First-principles data

Compound; Space group; experiment; Method; E_f [eV/atom]
AuAl; Cmmm, #65; AuAl (phase not stated): formation enthalpy -18.5 kcal/mol, or -0.401 eV/atom (298 K); r2SCAN meta-GGA; -0.26
Fe2CoPt2Ir3; Pmm2; -; PET-OMat-S (machine-learned potential); -0.06
Mg14AlCd; P-6m2, #187; -; PET-MAD-S 1.6 (machine-learned potential); -0.01
Pb2SSe; C2/m, #12; -; r2SCAN meta-GGA; -0.67